formula  system  method  remark  result
an isolated pair of neutral Ne and Nb atoms  lowest electronic state found, classical scattering by the repulsive part of the potential, by centre-of-mass energy  scalar-relativistic MP2  not checked against measurements  momentum-transfer cross section (at 100 eV) 3.09 Å²; momentum-transfer cross section (at 300 eV) 1.77 Å²; momentum-transfer cross section (at 1000 eV) 0.900 Å²; momentum-transfer cross section (at 3000 eV) 0.413 Å²
Hf₀.₅Zr₀.₅O₂ (polar orthorhombic Pca2₁) doped with La on 18.8% of the cation sublattice and charge-balanced by vacancies on 4.69% of O sites  stress-free, one quasi-random Hf13Zr13La6O61 cell, single domain, axis 1 the long one and 3 along the polarization as counted from fluorite  DFT (LDA)  not checked against measurements; functionals disagree widely  piezoelectric constant d33 -1.0 pm/V; piezoelectric constant d33,f of a clamped film (along c) -0.99 pm/V